{"compound": "orthorhombic GeN2Zn", "system": "(010)-oriented surface, 6.5 Å slab", "method": "GGA-PBEsol", "electron affinity [eV]": 4.49}
{"compound": "PbSe", "space_group": "Cmcm", "system": "freestanding sheet, 4 monolayers", "experiment": "PbSe (Fm-3m): electron affinity 4.2 eV", "method": "PBE0@PBE", "electron affinity [eV]": 3.15}
{"compound": "Se5Sn3Te", "system": "freestanding sheet", "method": "r²SCAN", "remark": "doubtful", "electron affinity [eV]": 5.17}
{"compound": "HfZr2Se6", "space_group": "C2/m", "system": "sheet, 2 layers", "method": "HSE06@PBE", "electron affinity [eV]": 4.79}
{"compound": "GeMgN2", "space_group": "P3m1", "system": "(11-20)-oriented surface, 8.0 Å slab", "method": "PBEsol+D3", "electron affinity [eV]": 4.02}
{"compound": "AlGaNP", "space_group": "P3m1", "system": "(11-20)-oriented surface, 7.0 Å slab", "method": "PBEsol+D3", "electron affinity [eV]": 4.27}
{"compound": "vacancy-ordered double perovskite Cs2SnBr6", "space_group": "Fm-3m", "system": "(111) surface, 6.2 Å film", "method": "HSE06@PBE", "electron affinity [eV]": 4.24}
{"compound": "ilmenite CdSnO3", "space_group": "R-3", "system": "(0001) surface, 14.8 Å film", "method": "LDA", "electron affinity [eV]": 5.15}
{"compound": "CGeSi2", "space_group": "P3m1", "system": "(11-20)-oriented surface, 6.8 Å slab", "method": "GGA-PBEsol", "electron affinity [eV]": 4.39}
{"compound": "half-Heusler TiPtGe", "space_group": "F-43m", "system": "(110) surface, 10.5 Å film", "method": "GGA-PBE", "electron affinity [eV]": 4.11}
{"compound": "alpha-cristobalite GeO2", "system": "(001)-oriented surface, 7.3 Å slab", "method": "GGA-PBEsol", "electron affinity [eV]": 6.02}
{"compound": "hexagonal diamond Si", "space_group": "P63/mmc", "system": "(10-10) surface, 9.9 Å film, hydrogen-capped", "method": "HSE06@PBE", "electron affinity [eV]": 3.50}
{"compound": "Ba2NbO6Y", "space_group": "Fm-3m", "system": "(110)-oriented surface, 9.0 Å slab", "method": "GGA-PBE", "electron affinity [eV]": 2.96}
{"compound": "In4SSe2Te", "space_group": "Pm", "system": "freestanding sheet, 2 monolayers", "method": "LAK", "remark": "doubtful", "electron affinity [eV]": 4.37}
{"compound": "ZrOSe", "space_group": "P213", "system": "(001) surface, 11.6 Å film", "method": "GGA-PBE", "electron affinity [eV]": 3.03}
{"compound": "PtS3Se3Sn2", "space_group": "Cm", "system": "freestanding sheet, 2 monolayers", "method": "r²SCAN+rVV10", "remark": "doubtful", "electron affinity [eV]": 4.72}
{"compound": "SeTeW", "system": "P dopant on a Se site (PSe) in a sheet, 1/12 substitution", "method": "GGA-PBE", "remark": "doubtful", "electron affinity [eV]": 4.86}
{"compound": "Ge2SSe", "space_group": "Pmc21", "system": "freestanding sheet, 2 monolayers", "method": "rVV10", "remark": "doubtful", "electron affinity [eV]": 3.54}
{"compound": "rhombohedral Sb", "system": "(11-20)-oriented surface, 6.6 Å slab", "method": "revPBE+D3(BJ)", "electron affinity [eV]": 4.08}
{"compound": "4H-CSi", "space_group": "P63mc", "system": "(10-10)-oriented surface, 10.7 Å film with H-terminated surfaces", "method": "r²SCAN", "electron affinity [eV]": 2.22}
{"compound": "Li3Cl2I", "space_group": "I4/mmm", "system": "(100) surface, 7.8 Å film", "method": "HSE", "electron affinity [eV]": 1.65}
{"compound": "zinc-blende AlP", "space_group": "F-43m", "system": "(110) surface, 5.8 Å film", "method": "GGA-PBE", "electron affinity [eV]": 5.14}
{"compound": "stishovite (SiO2)", "space_group": "P42/mnm", "system": "(100) surface, 6.4 Å film", "experiment": "SiO2 (phase not stated): electron affinity 0.9 eV", "method": "optB88-vdW", "electron affinity [eV]": 4.57}
{"compound": "Ge2N2O", "space_group": "Cmc21", "system": "(010) surface, 5.8 Å film", "method": "GGA-PBE", "electron affinity [eV]": 4.91}